Computed values

At the r2SCAN with HSE06 band edges level, oxygen-site nitrogen in double perovskite Ba2MoO6Zn shows a PL band width W(300 K) for electron capture by the 0 state of 0.71 eV.

According to r2SCAN+rVV10, a (100) slab of P6Sb4Se18 (space group P2_1/c, monoclinic) (terminated by Se (out of 3 Se) over Sb, P, Se, 2 Se (out of 3 Se) and Se) has a change in distance of the outermost Se atoms from the slab midplane on relaxation of 0.04 Å.

At the DFT (r2SCAN) level, a (01-12) slab of Co2Sn3Te3 (space group R-3, rhombohedral) (terminated by Te over Sn3Te2, from the bulk band edges) shows a conduction band minimum below the vacuum level of 4.02 eV.

According to DD-RSH-CAM, magnesium-site aluminum in Mg2N2Zn (space group I4/mmm, tetragonal) (remark: further charges may be stable) has a charge-state transition level (+/0) referenced to the VBM of 1.75 eV and a charge-state transition level (+/0) under the CBM of 0.04 eV.

At the r2SCAN with HSE06 band edges level, Se on As's site in LaAs2 (space group Cc) (site 4a at 0.2 0.38 0.1) (remark: further charges may be stable) shows a charge-state transition level (+/0) referenced to the VBM of 1.04 eV and a charge-state transition level (+/0) under the CBM of 0.01 eV.

According to DFT (r2SCAN), a (010) slab of Pt3RhY4 (space group Pmm2, orthorhombic) (terminated by Y2Pt2 over Y2RhPt) has a vacuum work function of 3.47 eV.

At the r2SCAN+rVV10 level, the (110) surface of ZnAl2Te4 (space group I-4) (ending in half a plane of AlTe2 over Te) shows an E_SS − E_V (filled surface states) of 0.55 eV, an offset of the empty surface band minimum below the bulk CBM of 0.20 eV and a direction-averaged surface stress (tensile positive) of 0.3 N/m.

According to r2SCAN with HSE06 band edges, tellurium-site promethium in GeO6Te2 (space group P2_1/c, monoclinic) (growth conditions giving the lowest defect formation energy) (remark: further charges may be stable) has an E_f(q = +2, E_F = E_VBM) of 0.80 eV, an E_f(q = +1, E_F = E_VBM) of 2.09 eV, an E_f(q = 0, E_F = E_VBM) of 3.82 eV and an E_f(q = -1, E_F = E_VBM) of 5.36 eV.

At the DFT (r2SCAN) level, a complex of hafnium-site lanthanum and hafnium-site lanthanum in polar orthorhombic HfO2 (space group Pca2_1, orthorhombic) shows a metastable charge-state transition level (0/-) referenced to the VBM of 0.15 eV and a metastable charge-state transition level (-/2-) referenced to the VBM of 0.25 eV.

At the hybrid DFT (HSE06) level, CuO8Re2 (space group P-1, triclinic) shows a calculated monolayer band gap of 3.78 eV.

According to hybrid DFT (HSE06), a (100) slab of B2H13MgN3 (space group P2_1/c, monoclinic) (terminated by half a layer of H over N, from the bulk band edges) has a conduction band minimum below the vacuum level of -0.64 eV.

At the hybrid DFT (HSE06) level, a (010) slab of Cl2O7Sm2Ta2 (space group C2/m, monoclinic) (terminated by Cl2O7Sm2Ta2 over Cl2O7Sm2Ta2, from the bulk band edges) (remark: 4f levels left out) shows a VBM depth below vacuum of 7.39 eV.

At the r2SCAN with HSE06 band edges level, a scandium-site vacancy in CaO4Sc2 (space group Cmcm, orthorhombic) (remark: further charges may be stable) shows a zero-phonon line for electron capture in charge state -2 of 2.65 eV, a Franck–Condon shift for electron capture at charge -2 of 1.09 eV, an average vibrational quantum for electron capture by a centre of charge -2 of 58 meV, a S (Huang–Rhys, lower bound) for e⁻ capture at q = -2 of 18.8, a classical NMP barrier (e⁻ capture, initial charge state -2) of 0.55 eV and a peak emission energy E_em for electron capture at charge -2 (if radiative) of 1.55 eV.

According to r2SCAN with HSE06 band edges, P vacancy in PdP2 (space group C2/c) (in the growth that favours it most) (remark: further charges may be stable) has an energy of defect formation with the Fermi level at the gap centre of 3.10 eV.

According to hybrid DFT (HSE06), P on C's site next to interstitial F in 4H-SiC (space group P63mc) (remark: P_C–F_i(+2) is lower with its parts further apart) has an E_bind (E_F at the VBM, positive if bound) of -0.61 eV.

According to DFT (r2SCAN), a (101) slab of Mg4O5Zn (space group C2/m, monoclinic) (terminated by Mg4O5Zn over Mg4O5Zn, from the bulk band edges) has a VBM depth below vacuum of 5.23 eV.

According to DFT (r2SCAN), the (101) surface of LaPtZn3 (space group Cmcm) (ending in Zn over LaPtZn) has a vacuum work function of 3.81 eV.

At the hybrid DFT (HSE06) level, a (11-20) slab of LiNbO3-type O3TiZn (space group R3c, rhombohedral) (terminated by 2 O over O, from the bulk band edges) shows a VBM depth below vacuum of 8.14 eV.

At the hybrid DFT (HSE06) level, a praseodymium self-interstitial in BrOPr (space group P4/nmm, tetragonal) (remark: 4f levels left out) shows a charge-state transition level (3+/2+) referenced to the VBM of 2.52 eV, a charge-state transition level (3+/2+) under the CBM of 3.01 eV, a charge-state transition level (2+/+) referenced to the VBM of 3.39 eV, a charge-state transition level (2+/+) under the CBM of 2.14 eV, a charge-state transition level (+/0) referenced to the VBM of 3.95 eV and a charge-state transition level (+/0) under the CBM of 1.58 eV.

At the DFT (r2SCAN) level, a (100) slab of Cd2O3Zn (space group Imm2, orthorhombic) (terminated by Cd2O3Zn over Cd2O3Zn, from the bulk band edges) shows a VBM depth below vacuum of 5.79 eV.

At the r2SCAN+rVV10 level, a (100) slab of Hg2MgS3 (space group Imm2, orthorhombic) (terminated by Hg2MgS3 over Hg2MgS3) shows a surface energy γ of 0.50 J m⁻².

At the DFT (r2SCAN) level, a (10-11) slab of NbS4Sn2Ta (space group P-6m2, hexagonal) (terminated by half a layer of S over Sn, S, S and Ta) shows a vacuum work function of 4.76 eV.

According to hybrid DFT (HSE06), the random-alloy phase of Cu2HgGe0.467Sn0.533S4 (space group I-42m, tetragonal) has a calculated band gap of 0.87 eV.

According to r2SCAN+rVV10 with HSE06 band edges, Nd on Th's site in ThNI (space group P4/nmm) (in the growth that favours it most) has an energy of defect formation with the Fermi level at the gap centre of -0.06 eV.